First-principles data

DD-PBE0 on HSE06 geometries gives a C dopant on an O site in monoclinic zirconia (charge +3, spin 1/2, on the O site with 3 Zr at a mean 2.09 Å, about C1 symmetry, nucleus: Zr with 6 O at 2.06 to 2.21 Å and 1 C at 2.33 Å, 2.33 Å from the atom with the most spin) (remark: the isotropic part lacks core polarization) a ⁹¹Zr anisotropic hyperfine coupling constant b (A∥ = a + 2b) of -11.6 MHz.
PBEsol on HSE06 geometries predicts that a N dopant on an O site in HZO (HfZrO4) (space group #7) (polar orthorhombic phase, Hf and Zr in alternate (001) planes, charge 0, spin 1/2, on the O site with 2 Hf and 1 Zr at a mean 2.11 Å, about C1 symmetry, nucleus: Zr with 6 O at 2.04 to 2.29 Å and 1 N at 2.20 Å, 2.2 Å from the atom with the most spin) (remark: this charge is never the stable one; the isotropic part lacks core polarization) has a ⁹¹Zr anisotropic hyperfine coupling constant b (A∥ = a + 2b) of -0.69 MHz.